{"formula": "CaIn2Zn4", "sg": "I4/mmm", "xc": "r2SCAN", "lattice parameter along the a axis [Å]": 7.042, "unit cell dimension c [Å]": 5.746, "calculated density [g/cm3]": 6.192, "avg. NN distance rNN [Å]": 2.748, "mean nearest-neighbour (NN) distance of indium for a coordination number of 10 [Å]": 2.934}
{"formula": "ordered Rb0.5K3.5HClBr2", "sg": "Cm", "xc": "HSE06", "energy relative to the composition-weighted average of K4HClBr2 and Rb4HClBr2 in their P2/m forms [meV per atom]": 2.898}
{"formula": "Sc2IrBiO8", "sg": "Cmmm", "xc": "r2SCAN", "remark": "not the ground state", "lattice parameter along the a axis [Å]": 6.673, "lattice constant b [Å]": 6.835, "unit cell dimension c [Å]": 6.431}
{"formula": "TiNbCAs", "sg": "P-3m1", "xc": "PET-MAD-S 1.6 (machine-learned potential)", "bulk modulus [GPa]": 168}
{"formula": "Nb2Cr3Co", "sg": "R-3m", "case": "Cu substitutional on Co, 1 in 4", "xc": "GAM", "remark": "doubtful: it includes the strain energy of another functional's geometry", "energy of substitution [eV]": 0.5}
{"formula": "ferroelectric alpha-K2ZnBr4", "xc": "HSE06", "theoretical largest eigenvalue gap in the neighborhood of the Fermi level [eV]": 5.054, "theoretical energy gap between occupied and unoccupied states [eV]": 5.054}
{"formula": "Ge3SSeTe", "sg": "Cm", "case": "(010) surface, 5.9 Å film", "xc": "r2SCAN", "remark": "doubtful: it includes the strain energy of another functional's geometry", "E_surf [J m⁻²]": 0.3}
{"formula": "ordered AlP0.4As0.2Sb0.4", "sg": "Imm2", "case": "neutral As-on-P antisite defect, 70-atom cell, from the pure elements", "xc": "MS-PBEl", "remark": "doubtful: it includes the strain energy of another functional's geometry", "formation energy E_f [eV]": 0.2}
{"formula": "ordered Hf0.5Ti1.5MoC2N", "sg": "C2", "xc": "r2SCAN", "calculated density [g/cm3]": 7.841, "avg. NN distance rNN [Å]": 2.121, "lattice parameter along the a axis [Å]": 5.300, "lattice constant b [Å]": 9.391, "unit cell dimension c [Å]": 5.297, "cell angle beta (conventional cell) [degrees]": 108.6}
{"formula": "NiPdAl2Pb2", "sg": "P-4m2", "xc": "PBEsol+DMFT", "theoretical band gap [eV]": 0.0}
{"formula": "Ba4Ca3Mg", "sg": "P4/mmm", "xc": "HISS", "DOS near EF (about ±0.4 eV) [states/eV per atom]": 1.102}
{"formula": "V7Ir", "sg": "I4/mmm", "case": "Mo substituting for V (site 2 of 3), 1 in 28", "xc": "mBEEF", "remark": "doubtful: it includes the strain energy of another functional's geometry", "energy of substitution [eV]": -0.2}
{"formula": "Y8As4PSe3", "sg": "R-3m", "case": "neutral As interstitial, 32-atom cell", "xc": "optPBE-vdW", "DOS near EF (about ±0.4 eV) [states/eV per atom]": 0.279}
{"formula": "CuCoNiO4", "sg": "Imma", "case": "neutral Co vacancy, 28-atom cell", "xc": "PBEsol+SOC", "remark": "doubtful", "total spin moment per cell [μ_B]": 2.967}
{"formula": "Ba3Sr2Pt(100) surface", "sg": "Immm", "case": "8.8 Å film", "xc": "PBEsol", "DOS near EF (about ±0.2 eV) [states/eV per atom]": 0.954}
{"formula": "Hf6PtTe2", "sg": "P-62m", "xc": "r2SCAN", "lattice parameter along the a axis [Å]": 7.679, "unit cell dimension c [Å]": 3.701, "calculated density [g/cm3]": 13.37, "avg. NN distance rNN [Å]": 2.827, "closest atom–atom distance [Å]": 2.661}
{"formula": "MgPb2Se3", "sg": "P-3m1", "case": "Cl substitutional on Se (site 3 of 4), 1 in 18", "xc": "HSE06", "theoretical largest eigenvalue gap in the neighborhood of the Fermi level [eV]": 0.468, "theoretical energy gap between occupied and unoccupied states [eV]": 0.000}
{"formula": "La3AlO", "sg": "Cmcm", "case": "Y substituting for La (15-fold site), 1 in 18", "xc": "HSE06", "DOS near EF (about ±0.4 eV) [states/eV per atom]": 0.619}
{"formula": "ordered Sc0.8Ga0.2N(010) surface", "sg": "Immm", "case": "8.9 Å film", "xc": "r2SCAN", "electron affinity χ [eV]": 3.0}
{"formula": "Ru3Sn7", "sg": "Im-3m", "case": "In substitutional on Sn (7-fold site), 1 in 28", "xc": "r2SCAN", "remark": "doubtful", "energy of substitution [eV]": 0.4}
{"formula": "MnAu4Ag", "sg": "P4/mmm", "xc": "PBEsol+DMFT", "remark": "not the ground state", "largest local d moment surviving at long times in the paramagnet [μ_B]": 3.940, "largest instantaneous d-shell moment m_inst [μ_B]": 4.019}
{"formula": "LiNaPb2Br6", "sg": "R3", "xc": "HSE06", "theoretical band gap [eV]": 4.0}
{"formula": "V6CrMo4In", "sg": "Imm2", "xc": "HSE06", "theoretical band gap [eV]": 0.0}
{"formula": "CaCuAs", "sg": "I41md", "case": "neutral As-on-Cu antisite, 30-atom cell", "xc": "PBEsol", "DOS near EF (about ±0.4 eV) [states/eV per atom]": 0.270}